Experiment gives unstrained RhGe (B31 (MnP type), Pnma) a band gap of 0 eV (a metal, no gap). r²SCAN+rVV10 predicts that RhGe [Pnma] (+2.4% uniaxial strain along [100]) has a calculated band gap Eg of 0.00 eV.